Computed values

compound & symmetry & system & method & calculated widest gap near the Fermi level [eV] & calculated gap between filled and empty levels [eV] \\
\hline
ordered In$_{0.4}$Al$_{0.6}$P & #119 & neutral In antisite on the Al site (InAl) (site 2 of 2), 30 atoms/cell & mBEEF & 2.022 & 2.022 \\